Calculated properties

With r2SCAN, we obtain for the Σ55 (756)[11-2] symmetric tilt grain boundary in bcc Ta a shortest Ta-Ta contact of 2.52 angstrom.